Task: estimate the r2SCAN on r2SCAN+rVV10 geometries result for a Ru atom (bonded to 4 O, and to As of the surface) of intact adsorbed RuO4 on pristine GaAs(110) (adsorbate coverage of 0.74 per nm²) (remark: partly dissociated, with a bond stretched by over 18%; a bond of the surface opens).
Answer: Bader charge of Ru (ground state) 1.67 e

Q: What does r2SCAN-D4/SMD//B3LYP-D4 with no outer waters and a literature proton hydration energy give for [Ta(C2H3O2)(OH)5]⁻ = [TaO(C2H3O2)(OH)4]²⁻ + H⁺ (aqueous) (ligand, in any protonation state: acetate) (remark: the same calculation in ωB97M-V/SMD missed its lab check; the method's mean absolute error on like measurements is 4.0 log units)?
A: The pKa at 25 °C is 10.7.